Calculated properties

Rh₅CrTi₆ (Cmmm) | r2SCAN meta-GGA | avg. Bader charge (Ti): 1.38 e | avg. Bader charge (Cr): -0.54 e | avg. Bader charge (Rh): -1.55 e
brannerite-type V₂CuO₆ (C2/m) | r2SCAN+U | avg. Bader charge (Cu): 1.36 e | avg. Bader charge (V): 2.34 e | avg. Bader charge (O): -1.01 e
Tm3Fe4Ge4 (Immm) | r2SCAN meta-GGA | avg. Bader charge (Tm): 1.56 e | avg. Bader charge (Fe): -0.02 e | avg. Bader charge (Ge): -1.15 e
CrBaNaH₆ (F4̄3m) | r2SCAN meta-GGA | avg. Bader charge (Na): 0.88 e | avg. Bader charge (Ba): 1.47 e | avg. Bader charge (Cr): 1.20 e | avg. Bader charge (H): -0.59 e
Mn₅B₂As (I4/mcm) | r2SCAN meta-GGA | avg. Bader charge (Mn): 0.56 e | avg. Bader charge (B): -0.87 e | avg. Bader charge (As): -1.06 e
AuAg₂Pt₃ (P3̄m1) | r2SCAN meta-GGA | avg. Bader charge (Pt): -0.18 e | avg. Bader charge (Ag): 0.23 e | avg. Bader charge (Au): 0.06 e
InTlNa₂F₆ (R3) | r2SCAN meta-GGA | avg. Bader charge (Na): 0.91 e | avg. Bader charge (Tl): 0.88 e | avg. Bader charge (In): 2.17 e | avg. Bader charge (F): -0.81 e
YBiF6 (Fm-3m) | r2SCAN meta-GGA | avg. Bader charge (Y): 2.42 e | avg. Bader charge (Bi): 2.32 e | avg. Bader charge (F): -0.79 e